Calculated properties

AuZr<sub>3</sub> (No. 123) | r2SCAN meta-GGA | unit-cell edge length a: 3.244 Å | c: 8.199 Å | ρ: 9.059 g/cc | mean nearest-neighbour (NN) spacing: 3.031 Å